[r2SCAN+rVV10 with HSE06 band edges] Fm-3m BaSe(100) on P42/ncm AuBr(001): valence band offset of BaSe with respect to AuBr = 0.738 eV, conduction band offset of BaSe with respect to AuBr = 0.901 eV
[r2SCAN+rVV10 with HSE06 band edges] yttrium orthoaluminate (001)/tungsten (110) interface: φBn = 3.20 eV
[r2SCAN+rVV10] tetragonal InGaP2 (001) [zincblende (100)] grown on cubic gallium arsenide (100), coincidence cell 2: work of separation = 2.38 J/m2, shortest distance across the interface = 2.37 angstrom, interface dipole (ID) = -0.378 eV
[r²SCAN] molybdenum/zinc telluride (001) Schottky contact: areal energy density of the interface = 1.57 J/m2
[r2SCAN+rVV10 with HSE06 band edges] P63/mmc Ho(10-10) on Fm-3m LiCl(100) (remark: this method failed a lab check: a barrier's change between two metals on one substrate; 4f levels left out): φBn = 2.46 eV, φBp = 5.43 eV
[r2SCAN with HSE06 band edges] ZrSi2 on Si(110): φBn = 0.498 eV, φBp = 0.621 eV; vs experiment: ZrSi2 on Si: Schottky barrier for electrons = 0.55 eV (n-type, polycrystalline contact, I-V), Schottky barrier for holes = 0.55 eV (p-type Si)
[r2SCAN+rVV10] hexagonal hafnium (10-11) grown on cubic ScPt3 (110), coincidence cell 2: work of separation = 5.85 J/m2, shortest distance across the interface = 2.59 angstrom, contact potential difference (CPD) = -0.755 eV
[HSE06 + SOC] AlGaN (Al fraction 0.1875)/aluminum nitride interface, (10−10) orientation, at the in-plane lattice constant of Al0.5625Ga0.4375N: conduction band offset of AlN with respect to Al0.1875Ga0.8125N = 1.01 eV, calculated band gap Eg of Al0.1875Ga0.8125N = 3.75 eV, calculated band gap Eg of AlN = 5.50 eV